PoSe2 (#12) | optPBE-vdW | maximum zone-centre phonon frequency ω_max of the modelled cell: 175.7 cm⁻¹
BiMoN3 (Cmcm) | HISS | softest optical mode frequency at q = 0 (negative if unstable): -56.31 cm⁻¹
CoLa (#166) | optB88-vdW | softest optical mode frequency at q = 0 (negative if unstable): 51.49 cm⁻¹
ZrTa2TiSi2 (Cm) | mBEEF | average DOS within approximately ±0.2 eV of the Fermi level: 0.572 states/eV per atom